Compound, Space group, System, Method, Remark, Result
β-Si3N4(0001) surface with 6.0 NH2 and 6.0 NH groups per nm², -, "N atom (in C10H24MoN3; bonded to C and Mo; one of 2 alike) of the adsorbed product of the step N-H* + Mo(NtBu)2(NMe2)2 → N-Mo(NtBu)2(NMe2)* + HNMe2, adsorbed at a surface density of 0.67 × 10¹⁴ per cm²", r2SCAN on r2SCAN+rVV10 geometries, the product may have lower forms, "Bader charge of N (ground state) -1.19 e; Bader charge of N (with the core hole, counting its charge) -1.10 e; adsorbate's gain of Bader electrons with the core hole (which overstates the charge transfer) 0.22"
c-BN, -, S_N defect, HSE06, -, "distance from the S atom to its nearest neighbour, B (charge +1) 1.78 Å; displacement of the S atom from the lattice site (charge +1) 0.00 Å"
O at an interstitial site in a-InGaZnO4, -, "site that forms a peroxide in charge state 0, with one O bonded to Zn at 1.94 Å and In at 2.19 Å and the other to In at 2.16, 2.20 and 2.30 Å", r²SCAN, "a learned potential made the glass; not checked against measurements, and a related check on crystals missed; a single hole may be bound too weakly; one site in one model", transition level below conduction band (0/-1) 0.46 eV; transition level below conduction band (-1/-2) 0.72 eV; transition level above valence band (0/-1) 0.97 eV; transition level above valence band (-1/-2) 0.72 eV
gas-phase electron-impact dissociative ionization Ir(O2CH)2 + e⁻ → O2CH⁺ (rearranged) + Ir(O2CH) + 2e⁻, -, -, r2SCAN-D4//ωB97X-D3(BJ), not checked against measurements; a ground state's spin is unsure, thermochemical threshold energy at 0 K 12.72 eV
amorphous In-Zn oxide (In:Zn = 1:2), -, "In atom (neighbours O at 2.13, 2.15, 2.18, 2.19 and 2.46 Å; H at 1.86 Å; nearest metal Zn at 3.10 Å; 1.86 Å from the defect) at interstitial H (charge -1; as H on metal; nearest metals In at 1.9 Å, In at 1.9 Å, In at 3.1 Å, Zn at 3.1 Å and Zn at 3.2 Å)", r²SCAN, "such values missed their lab check, which had only other elements; a learned potential made the glass; usually not the lowest form at this charge", quadrupole coupling C_Q of ¹¹⁵In 205 MHz; field-gradient asymmetry η 0.28
gas-phase protonolysis TS for TaCl5 + N2H4 → Ta(NH2NH)Cl4 + HCl, -, step 2 of 2 on the singlet surface, ωB97X-D3(BJ), -, H-Cl distance (bond that the reaction forms) 1.67 Å; H-Cl Mayer bond order (bond that the reaction forms) 0.48
anatase phase of TiO2, -, "epitaxial (112) film at -0.5% misfit strain, C2/c symmetry, axes referred to the undistorted anatase cell, a ≤ b", PBEsol, not checked against measurements, lattice constant a 3.767 Å; lattice constant b 3.767 Å; lattice constant c 9.527 Å; volume per formula unit 33.80 Å³; largest deviation of a cell angle from 90° 0.5 degrees
"Be and Ti co-doped wurtzite AlN (16.7% and 16.7% of cation sites, respectively)", -, "fully relaxed, single Al32Be8Ti8N48 SQS, single domain", PBEsol, not checked against measurements, "piezoelectric constant e33 2.51 C/m²; piezoelectric constant e31 -0.55 C/m²; piezoelectric constant e15 -0.15 C/m²; piezoelectric constant e31,f of a clamped film -1.85 C/m²"
4H-SiC, P63mc, "Co on C's site, 4H polytype, quasi-cubic (k) C site, charge -1, Co relaxed off the site, like an interstitial beside a vacancy, no free-carrier scattering, 1e20 defects/cm³", PBEsol (partly with r2SCAN force constants) + T-matrix and Boltzmann transport, "the same calculation in r2SCAN missed its lab check on dopants that give free carriers; the defect's scattering is probably a little low; from a small supercell, whose images affect the defect strongly", mean phonon-defect scattering rate from the force-constant change alone (2 THz) 1.1 ns⁻¹; mean phonon-defect scattering rate from the force-constant change alone (3 THz) 8.0 ns⁻¹; mean phonon-defect scattering rate from the force-constant change alone (4 THz) 52 ns⁻¹; mean phonon-defect scattering rate from the force-constant change alone (6 THz) 110 ns⁻¹; mean phonon-defect scattering rate from the force-constant change alone (8 THz) 160 ns⁻¹; mean phonon-defect scattering rate from the force-constant change alone (12 THz) 160 ns⁻¹
intermediate in the aqueous oxidation of the Si-Si bond of SiH(OSiH3)2-SiH3 (a cluster model of silicon's native oxide) by HO2⁻, -, "3 further explicit waters, etchant at 1 mol/L, multistep oxidation; at this point: adduct", B3LYP-D4/C-PCM, -, Si-Si distance (bond to the leaving group) 2.365 Å
bare Cu(111), -, "reaction WCl5 → WCl4* + Cl*, 0.88 nm² cell, gas at 10 Pa", transition-state theory on rev-vdW-DF2//r2SCAN+rVV10, this method missed its lab check on sticking probabilities, "Arrhenius activation energy of the reaction from the adsorbed state (250 °C) 0.24 eV; log10 of the rate constant of the reaction from the adsorbed state in s⁻¹ (250 °C) 10.3; log10 of the reverse rate constant in s⁻¹ (250 °C) 7.9; log10 of the forward rate per site in s⁻¹, ignoring the reverse reaction (250 °C) 4.1"
H-terminated Si(111) (one H per surface Si atom), -, "etch step (*Si)GeCl3 + HCl(g) → *SiH + GeCl4(g) (HCl breaking the last Ge-Si back bond), 1.15 nm² supercell", HSE06-D3(BJ)//r2SCAN+rVV10, "its k-points omit Γ, so the gap may be too wide", "theoretical gap of the thin slab with its surface states (before the step) 1.85 eV; highest occupied level of the slab (before the step, relative to vacuum) -5.97 eV; lowest unoccupied level of the slab (before the step, relative to vacuum) -4.12 eV; theoretical gap of the thin slab with its surface states (at the transition state) 1.60 eV; theoretical gap of the thin slab with its surface states (after the step, with any gaseous product gone) 1.85 eV; highest occupied level of the slab (after the step, with any gaseous product gone, relative to vacuum) -5.27 eV"
"dehydrated a-SiO2 surface carrying free OH groups (1.4 per nm²) alongside strained, exposed Si atoms", -, "surface Si atom (bonded to 4 O, and to O of the adsorbate; 1.0 Å below the adsorbate-free surface's top heavy atom) beside intact adsorbed AlMe2(OiPr), adsorbed at a surface density of 0.69 × 10¹⁴ per cm²", r2SCAN+rVV10, "one small patch, and a learned potential made the glass; the surface is metastable, as it has a lower form; at best metastable, as a reacted form is lower", shortest bond length Si-O 1.68 Å; longest bond length Si-O 1.79 Å; bond length Si-O (to the adsorbate) 1.76 Å
gas-phase dissociation InH2(iPr)⁻ → InH2⁻ + iPr, -, -, ωB97M-V//ωB97X-D3(BJ), not checked against measurements, dissociation energy at 0 K 1.44 eV
gas-phase reaction Rh(C2H4)2(acac) → Rh(C2H4)(acac) + C2H4, -, acac: acetylacetonate, PBE0-D3(BJ), not checked against measurements, reaction enthalpy at 298 K 175.7 kJ/mol; reaction entropy at 298 K and 1 bar 180 J/(mol K)
gas-phase dissociative ionization e⁻ + MoO2MeCl → Mo(O)MeCl⁺ + O + 2 e⁻, -, -, B2GP-PLYP-D3(BJ)//ωB97X-D3(BJ), not checked against measurements, thermochemical threshold energy at 0 K 14.95 eV
Sb substituting for Si at the Σ5 (310)[001] symmetric tilt grain boundary in fluorite NiSi2, -, "substituting on the most open Si site, one solute atom per 0.92 nm²", r²SCAN, not checked against measurements, segregation energy from a substitutional site in bulk NiSi2 (negative if bound) -0.75 eV
the reaction CH3N(CH2)CH3* → CH3N(CH2)CH2* + H* on Al-terminated RuAl(100), -, -, optB88-vdW//rev-vdW-DF2, the same calculation in rev-vdW-DF2 missed its lab check, activation barrier from the adsorbed reactant 1.44 eV
reaction H2* → 2 H* on Ru(0001) precovered with 1.9 dmpd per nm², -, "1.59 nm² cell, dmpd: 2,4-dimethylpentadienyl", harmonic transition-state theory on optB88-vdW//rev-vdW-DF2, the same calculation in rev-vdW-DF2 missed its lab check on clean surfaces' barriers, "log10 of the backward rate constant in s⁻¹ (300 °C, per site at unit coverages) 7.9; log10 of the reaction probability per collision from the gas (300 °C, if the layer doesn't block it) -0.3"
the gas-phase dissociative ionization e⁻ + SnH(NMe2)2 → Sn(NMe2)2⁺ + H + 2 e⁻, -, -, ωB97M-V//ωB97X-D3(BJ), not checked against measurements, thermochemical threshold energy at 0 K 8.29 eV
borophosphosilicate glass with a 3:2:14 molar ratio of boron to phosphorus to silicon (model composition Si28B6P4O75), -, "reaction B-O + NH3 → B-NH2 + H-O of one molecule with one B-O bond, one reaction site chosen for a low transition state: 1.38 Å bond, attacked B 3-fold coordinated by O, leaving O linked to 1 B and 1 P at 140° from the bond", r2SCAN+rVV10, not checked against measurements; the glass is a bond-switching model, energy of the molecule beside the bond before it reacts (relative to the free gas and the empty glass) -0.95 eV
dissociation of adsorbed BH2 into adsorbed BH and H on Rh(111), -, -, harmonic transition-state theory on r2SCAN+rVV10//rev-vdW-DF2, the same calculation in rev-vdW-DF2 missed its lab check on barriers; the slab's lower magnetic state isn't used, "log10 of the forward rate constant in s⁻¹ (200 °C) 13.0; log10 of the forward rate constant in s⁻¹ (300 °C) 13.1; log10 of the forward rate constant in s⁻¹ (400 °C) 13.1; log10 of the backward rate constant in s⁻¹ (300 °C, per site at unit coverages) 11.2"
Pca2₁ ZrO2, -, "(101) layer strained biaxially by +3%, no domain walls, long axis as 1 and polarization direction as 3, fluorite taken as the nonpolar reference", LDA, not checked against measurements, elastic constant C44 72 GPa; elastic constant C55 53 GPa; elastic constant C66 100 GPa
ZnS, F-43m, "1/2[1-10](111) slip, shuffle plane, p-type with a carrier density of 10×10²⁰ cm⁻³", HSE06 on r2SCAN geometries, not checked against measurements, unstable stacking fault energy (relaxed only along the normal) 912 mJ/m²
ZB InAs, -, "Y_In defect, neutral charge state", PBEsol (partly with r2SCAN force constants) + T-matrix and Boltzmann transport, the same calculation in r2SCAN missed its lab check; the host's gap nearly or wholly closes in this functional, lattice thermal conductivity at 300 K (1e17 defects/cm³) 20.8 W/(m K); lattice thermal conductivity at 300 K (1e18 defects/cm³) 20.4 W/(m K); lattice thermal conductivity at 300 K (1e19 defects/cm³) 17.9 W/(m K); lattice thermal conductivity at 300 K (1e20 defects/cm³) 11.3 W/(m K); lattice thermal conductivity at 300 K (1e21 defects/cm³) 5.56 W/(m K)
Al(CH3)2Cl2* → Al(CH3)Cl2* + CH3* on Al-terminated θ-CuAl2(001), -, -, r2SCAN+rVV10//rev-vdW-DF2, this method puts whole depositions too far uphill, reaction energy (each species adsorbed separately) -0.03 eV
zinc-blende AlP, F-43m, "interstitial Mo, with the pure elements as reservoirs", HSE06, a lower state may be missing; a hybrid suits this metal reservoir poorly; not checked against measurements, formation energy with Fermi level in mid gap 2.54 eV; most stable charge with Fermi level in mid gap 1 e; formation energy with Fermi level at valence band top (charge +2) 0.80 eV; formation energy with Fermi level at valence band top (charge +1) 1.40 eV; formation energy with Fermi level at valence band top (charge 0) 2.63 eV
the gas-phase dissociation SiH2(OEt)2 → SiH(OEt)2 + H, -, -, PBE0-D3(BJ)//ωB97X-D3(BJ), not checked against measurements, bond dissociation energy at 0 K 3.82 eV
the gas-phase reaction Si2H6 → SiH2 + SiH4, -, -, transition-state theory on ωB97M-V, not checked against measurements; the saddle lies below the separated products, log10 of the high-pressure rate constant in s⁻¹ (200 °C) -6.8; log10 of the high-pressure rate constant in s⁻¹ (300 °C) -2.6; log10 of the high-pressure rate constant in s⁻¹ (400 °C) 0.1
out-diffusion of N at the tetragonal MoSi2(112) surface with Si termination, -, "least tightly bound of 4 adsorbed N per cell (4.8 per nm²), returning to its most stable surface site from its most stable site up to 2.15 Å below, with the others kept on the surface", RPBE on rescaled rev-vdW-DF2 geometries, not checked against measurements, overall barrier (without zero-point energy) 0.40 eV
the aqueous cleavage of the Si-N bond of Si(NH2)2F-NHSiH3 (a cluster model of silicon nitride) by NH2OH (by its O), -, "3 further explicit waters, etchant at 1 mol/L, associative path", PBE0-D3(BJ)/SMD//B3LYP-D4, this method missed its lab check, "Gibbs energy of the reactant complex relative to the separated reactants (25 °C) 18.9 kJ/mol; Gibbs energy of the first transition state relative to the separated reactants (Si-O forms, 25 °C) 41.5 kJ/mol; Gibbs energy of the first intermediate relative to the separated reactants (adduct, 25 °C) 28.5 kJ/mol; Gibbs energy of the second transition state relative to the separated reactants (H transfer, 25 °C) 26.6 kJ/mol; Gibbs energy of the second intermediate relative to the separated reactants (adduct, 25 °C) 24.7 kJ/mol; Gibbs energy of the third intermediate relative to the separated reactants (adduct, 25 °C) -21.7 kJ/mol"
bare amorphous Al2O3, -, "reaction AlCl3(PMe3)2* + 3 H* (on O) → Al vacancy holding 3 H + AlCl3(PMe3)2(g) at a top Al atom (originally bonded to 3 O), 1.11 nm² cell", r2SCAN+rVV10, not checked against measurements; a state may be metastable; one patch of a glass that a learned potential made, desorption energy of the etch product 1.63 eV